Calculated properties

Compound, Symmetry, Case, Functional, Result
Ta4ZnC2P, P-6m2, -, DFT (r2SCAN), phonon contribution to the basal-plane electrical resistivity at 300 K 32.26 micro-ohm cm; c-axis electron-phonon resistivity at 300 K 34.50 micro-ohm cm; total EPC strength λ 0.431; mean free path l_e of conduction electrons at 300 K 6.292 nm
CuF3 (copper(III) fluoride), R-3c, -, WC, V/N 11.0 Å3/atom
PbMg2ZnSe4, Pm, -, DFT (r2SCAN), V/N 27.3 Å3/atom
PbNb2O6 (lead metaniobate), C2/m, "+3% biaxial strain in the (001) plane, other dimensions held", DFT (r2SCAN), lowest optical phonon frequency at Γ (imaginary shown as negative) 22.15 cm^-1
Mg2NiIr, Fm-3m, -, vdW-DF2, V/N 15.4 Å3/atom
TiRuFeGe, F-43m, -, DFT (r2SCAN), length of lattice vector a 5.907 Å; theoretical density 8.940 g/cm3; mean nearest-neighbor separation 2.558 Å; mean interatomic distance between titanium and its 8 nearest neighbouring atoms 2.558 Å
Sr2NbO4, I4/mmm, at 10 GPa, DFT (PBEsol), V/N 13.5 Å3/atom
PbZnTe2, P-4m2, -, EV93, hole effective mass (harmonic mean over directions) 0.566 m_e